DFT results

Q: What does r2SCAN give for Sc₆Ni₅Cu in Cmmm, orthorhombic?
A: The nearest neighbours (Sc–Ni) is 2.71 Å and the nearest neighbours (Sc–Cu) is 2.75 Å.

Q: What does r2SCAN give for Pt2ZrSi in Cmcm?
A: The nearest neighbours (Pt–Si) is 2.44 Å and the nearest neighbours (Zr–Si) is 2.74 Å.

Q: What does r2SCAN give for MgPtCuGa in F-43m?
A: The nearest neighbours (Mg–Cu) is 2.66 Å, the nearest neighbours (Mg–Pt) is 2.66 Å and the nearest neighbours (Pt–Ga) is 2.66 Å.

Task: estimate the r2SCAN+rVV10 result for K3Y2PuS6 in C2/m.
Answer: nearest neighbours (Y–S) 2.76 Å, nearest neighbours (Pu–S) 2.80 Å and nearest neighbours (K–S) 3.15 Å